Simulation summary

Calculations on ReCuO₄ in Fd3̄m with DFT (PBEsol) yield an atomic volume of 13.2 Å³ per atom.

With PET-OMAD-S (machine-learned potential), we obtain for AlGa₅As₆ in P3m1 (-0.8% uniaxial strain along [1-100]) an atomic volume of 22.7 Å³ per atom.